Computed values

According to r²SCAN on r²SCAN+rVV10 geometries, a Si atom (in I2Si; bonded to 2 I, and to Co and Si of the surface) of reacted SiI4 (split into I2Si (on Co and Si) and 2 × I (on Co and Si)) on bare CoSi2(111), ending in a Si-Co-Si trilayer (coverage 0.91 per nm²) (remark: other products may be lower) has a Bader charge of Si (ground state) of 0.69 e, a Bader charge of Si (with the core hole, counting its charge) of -0.28 e and an adsorbate's gain of Bader electrons with the core hole (which overstates the charge transfer) of 1.46.

According to r2SCAN, an extra Si atom in amorphous Ni50Zr50 (relaxed from the largest voids, mean over sites) (remark: a learned potential made the glass) has a Bader charge of Si (at the easiest hop's saddle) of -0.78 e, a Bader volume of Si (at the easiest hop's saddle) of 18.0 Å³, a magnetic moment of Si (at the easiest hop's saddle) of 0 μB and a distance from Si to its nearest atom (at the easiest hop's saddle) of 2.22 Å.

According to r²SCAN on r²SCAN+rVV10 geometries, a surface Si atom (bonded to 2 Si and 3 Ti, and to O and C of the adsorbate; level with the adsorbate-free surface's top heavy atom; one of 2 alike) beside intact adsorbed Mo(CO)6 on bare C54-TiSi2(001) (coverage 0.64 per nm²) (remark: the thin slab distorts; the surface is metastable, as it has a lower form; at best metastable, as a reacted form is lower) has a Bader charge of Si (ground state) of 0.47 e, a Bader charge of Si (with the core hole, counting its charge) of -0.11 e and a range of the initial-state Si 2p3/2 shifts over the like atoms (highest less lowest) of 0.08 eV.

According to r²SCAN on r²SCAN+rVV10 geometries, a Si atom (bonded to 2 F, and to 2 Si of the surface) of intact adsorbed SiF2 on pristine NiSi(010) in the Pnma setting with b as the smallest lattice parameter (coverage 0.89 per nm²) (remark: the thin slab distorts; the surface is metastable, as it has a lower form; at best metastable, as a reacted form is lower) has a Bader charge of Si (ground state) of 1.59 e, a Bader charge of Si (with the core hole, counting its charge) of 0.91 e and an adsorbate's gain of Bader electrons with the core hole (which overstates the charge transfer) of 1.52.

According to r²SCAN on r²SCAN+rVV10 geometries, a Si atom (bonded to O and 3 C) of intact adsorbed SiMe3(OH) on clean Mo(110) surface (coverage 0.89 per nm²) has a Bader charge of Si (ground state) of 2.89 e.

According to r²SCAN on r²SCAN+rVV10 geometries, a surface Si atom (bonded to 4 O, and to C of the adsorbate; 1.4 Å below the adsorbate-free surface's top heavy atom) beside intact adsorbed HfCp2Me2 on dehydrated a-SiO₂ (strained, exposed Si sites, 1.4 free OH nm⁻²) (coverage 0.69 per nm²) (remark: one small patch, and a learned potential made the glass; the surface is metastable, as it has a lower form; partly dissociated, with a bond stretched by over 18%; at best metastable, as a reacted form is lower) has a Bader charge of Si (ground state) of 3.17 e and a Bader charge of Si (with the core hole, counting its charge) of 3.03 e.

According to r2SCAN, the H–Si complex (Hᵢ–Si_Y) in bixbyite yttria (charge +2, on the Y site with 6 O at 2.25 to 2.33 Å, atom: Si with 4 O at 1.68 to 1.69 Å, part of the defect) has a Bader charge of Si (ground state) of 3.16 e.

According to r²SCAN on r²SCAN+rVV10 geometries, a Si atom (in H2ISi; bonded to 2 H and I, and to N of the surface) of reacted SiH2I2 (split into H2ISi (on Al and N) and I (on Al)) on bare AlN(10-10) (coverage 1.08 per nm²) (remark: other products may be lower) has a Bader charge of Si (ground state) of 2.53 e, a Bader charge of Si (with the core hole, counting its charge) of 1.69 e and an adsorbate's gain of Bader electrons with the core hole (which overstates the charge transfer) of 0.43.